First-principles data

1. In2PAs (No. 122), +1.5% uniaxial strain along [001], other dimensions held: DFT-PBE average distance from each atom to its closest neighbor 2.622 Å, shortest As nearest-neighbour distance 2.683 Å, longest center-to-vertex distance in the As coordination polyhedron 2.683 Å
2. In2Ga2AlAs5 (Imm2), +3.6% biaxial strain in the (001) plane, other dimensions held: DFT-PBEsol average distance from each atom to its closest neighbor 2.562 Å, shortest As nearest-neighbour distance 2.531 Å, longest center-to-vertex distance in the As coordination polyhedron 2.668 Å
3. PbSiGeC (No. 160), on the lattice of SnSiGeC: DFT-PBE average distance from each atom to its closest neighbor 2.094 Å, mean Pb-site bond distance (CN = 3) 2.319 Å
4. In3GaTe4 (I422), -2.4% uniaxial strain along [001], other dimensions held: DFT-PBEsol average distance from each atom to its closest neighbor 2.972 Å, shortest Ga nearest-neighbour distance 3.426 Å, longest center-to-vertex distance in the Ga coordination polyhedron 3.428 Å
5. intermetallic BaMnPbBi (No. 44), +3.6% uniaxial strain along [001], other dimensions held: DFT-PBE average distance from each atom to its closest neighbor 3.147 Å, shortest Ba nearest-neighbour distance 3.607 Å, longest center-to-vertex distance in the Ba coordination polyhedron 4.175 Å
6. tetragonal RuSrO3 (No. 140), +1.5% biaxial strain in the (001) plane, other dimensions held: DFT-PBEsol average distance from each atom to its closest neighbor 2.103 Å, shortest Sr nearest-neighbour distance 2.562 Å, longest center-to-vertex distance in the Sr coordination polyhedron 3.041 Å
7. SnGeS2, sheet: DFT-PBE average distance from each atom to its closest neighbor 2.487 Å, vertical distance between the top and bottom atoms 2.718 Å, a 3.858 Å, unit-cell edge length b 4.417 Å, average distance from the S site to its first coordination shell 2.739 Å
8. C15 Co2Hf, +3% uniaxial strain along [001], other dimensions held: DFT-PBE average distance from each atom to its closest neighbor 2.580 Å, shortest Hf nearest-neighbour distance 2.865 Å, longest center-to-vertex distance in the Hf coordination polyhedron 3.015 Å
9. NaPd3 (I4/mmm), +3% biaxial strain in the (001) plane, other dimensions held: DFT-PBEsol average distance from each atom to its closest neighbor 2.834 Å, shortest Pd nearest-neighbour distance 2.834 Å, longest center-to-vertex distance in the Pd coordination polyhedron 2.870 Å
10. HfSi3C4 (No. 160), on the lattice of TiSi3C4: DFT-PBEsol average distance from each atom to its closest neighbor 1.880 Å, mean Hf-site bond distance (CN = 4) 2.068 Å
11. In2CdGeO6 (No. 187), on the lattice of CuIn2GeO6: DFT (LDA) average distance from each atom to its closest neighbor 1.929 Å, mean Cd-site bond distance (CN = 5) 2.060 Å
12. Al2GaPAs2 (No. 44), on the lattice of InAl2PAs2: DFT-PBE average distance from each atom to its closest neighbor 2.476 Å, mean Ga-site bond distance (CN = 4) 2.514 Å
13. Ga6ZnSiN8 (No. 111), +3.6% shear strain between [110] and [001]: DFT-PBEsol average distance from each atom to its closest neighbor 1.865 Å, shortest Si nearest-neighbour distance 1.765 Å, longest center-to-vertex distance in the Si coordination polyhedron 1.782 Å
14. manganese ruthenium silicide (MnRu2Si) (No. 225), on the lattice of MnFe2Si: DFT-PBEsol average distance from each atom to its closest neighbor 2.391 Å, mean Ru-site bond distance (CN = 8) 2.391 Å
15. intermetallic MnPd2Li (No. 225), on the lattice of MnPd2Sb: DFT-PBEsol average distance from each atom to its closest neighbor 2.757 Å, mean Li-site bond distance (CN = 8) 2.757 Å
16. cobalt platinum nickel silicide (CoPt2NiSi4) (No. 6), +6.75% shear strain between [001] and [010]: DFT-PBEsol average distance from each atom to its closest neighbor 2.297 Å, shortest Pt nearest-neighbour distance 2.370 Å, longest center-to-vertex distance in the Pt coordination polyhedron 2.911 Å
17. Ge2PBr, sheet, -2% biaxial strain in its plane: DFT-PBEsol average distance from each atom to its closest neighbor 2.472 Å, vertical distance between the top and bottom atoms 8.579 Å, shortest Br nearest-neighbour distance 2.653 Å, longest center-to-vertex distance in the Br coordination polyhedron 2.653 Å
18. Cs2InScH6 (Fm-3m), on the lattice of Cs2InAlH6: DFT-PBEsol average distance from each atom to its closest neighbor 2.236 Å, mean Sc-site bond distance (CN = 6) 1.986 Å
19. cubic TiBaO3, +3% uniaxial strain along [111], other dimensions held: DFT-PBEsol average distance from each atom to its closest neighbor 2.167 Å, shortest O nearest-neighbour distance 2.006 Å, longest center-to-vertex distance in the O coordination polyhedron 2.006 Å
20. strontium titanium oxide (SrTiO3) (No. 127), on the lattice of SrHfO3: DFT-PBEsol average distance from each atom to its closest neighbor 2.197 Å, mean Ti-site bond distance (CN = 6) 2.036 Å
21. intermetallic RuCu3Al8 (No. 21), +2% biaxial strain in the (010) plane, other dimensions held: DFT (LDA) average distance from each atom to its closest neighbor 2.529 Å, shortest Ru nearest-neighbour distance 2.486 Å, longest center-to-vertex distance in the Ru coordination polyhedron 2.554 Å
22. gallium scandium oxide (GaSc3O6) (No. 146), +2% biaxial strain in the (0001) plane, other dimensions held: DFT-r2SCAN average distance from each atom to its closest neighbor 2.046 Å, shortest Ga nearest-neighbour distance 1.989 Å, longest center-to-vertex distance in the Ga coordination polyhedron 2.132 Å
23. thenardite (Na2SO4) (Fddd), +3% uniaxial strain along [100], other dimensions held: DFT (LDA) average distance from each atom to its closest neighbor 1.715 Å, shortest Na nearest-neighbour distance 2.287 Å, longest center-to-vertex distance in the Na coordination polyhedron 2.451 Å
24. K3Cl2Br (No. 139), +3% uniaxial strain along [110], other dimensions held: DFT-PBEsol average distance from each atom to its closest neighbor 3.129 Å, shortest Cl nearest-neighbour distance 3.103 Å, longest center-to-vertex distance in the Cl coordination polyhedron 3.278 Å
25. zirconium bromide (ZrBr2), freestanding sheet, on the lattice of ZrI2: DFT-r2SCAN average distance from each atom to its closest neighbor 2.782 Å, vertical distance between the top and bottom atoms 3.936 Å, mean Br-site bond distance (CN = 3) 2.857 Å
26. niobium hafnium oxide (Nb3HfO8) (No. 21), on the lattice of Nb3VO8: DFT-PBEsol average distance from each atom to its closest neighbor 1.968 Å, mean Hf-site bond distance (CN = 6) 2.037 Å
27. intermetallic Ag3Li3Ga2 (No. 187), on the lattice of Ag3Cu3Ga2: DFT-PBEsol average distance from each atom to its closest neighbor 2.699 Å, mean Li-site bond distance (CN = 12) 2.730 Å
28. V4SeTe7 (No. 156), on the lattice of Mo4SeTe7: rev-vdW-DF2 average distance from each atom to its closest neighbor 2.663 Å, mean V-site bond distance (CN = 6) 2.673 Å
29. Ga2TeSe, freestanding sheet: DFT-r2SCAN average distance from each atom to its closest neighbor 2.504 Å, vertical distance between the top and bottom atoms 4.844 Å, a 3.933 Å, mean Ga-site bond distance (CN = 4) 2.538 Å
30. K2GeAs2 (Ibam), +3% biaxial strain in the (001) plane, other dimensions held: DFT-PBEsol average distance from each atom to its closest neighbor 2.866 Å, shortest K nearest-neighbour distance 3.456 Å, longest center-to-vertex distance in the K coordination polyhedron 3.635 Å
31. YNbPtZn (Pm), +1% biaxial strain in the (001) plane, other dimensions held: DFT-PBE average distance from each atom to its closest neighbor 2.705 Å, shortest Nb nearest-neighbour distance 2.643 Å, longest center-to-vertex distance in the Nb coordination polyhedron 3.447 Å
32. tin oxide (SnO2) (No. 136), on the lattice of PbO2: DFT-PBE average distance from each atom to its closest neighbor 2.192 Å, mean Sn-site bond distance (CN = 6) 2.208 Å